First-principles data

DFT-r2SCAN gives ScCaP (space group I4/mmm) an imaginary part of the interband dielectric function at 0.5 eV of 12, an imaginary part of the interband dielectric function at 0.75 eV of 10, an imaginary part of the interband dielectric function at 1 eV of 9.0, an imaginary part of the interband dielectric function at 1.25 eV of 6.4, an imaginary part of the interband dielectric function at 1.5 eV of 5.9 and an imaginary part of the interband dielectric function at 2 eV of 4.6.
r²SCAN+rVV10 gives K4Pa3PuTe8 (space group R-3m) an avg. Bader vol. (K) of 22.1 Å3, an avg. Bader vol. (Pa) of 24.7 Å3, an avg. Bader vol. (Pu) of 24.0 Å3 and an avg. Bader vol. (Te) of 48.3 Å3.
DFT-r2SCAN gives Eu4CmO(BO3)3 (space group Cm) a M_tot of 21 μB per formula unit and a magnetisation μ0M of 0.96 T.
DFT-HSE06 predicts that Ag2Mg3As3O12 (space group C2/c) has a calculated band-gap energy of 2.12 eV.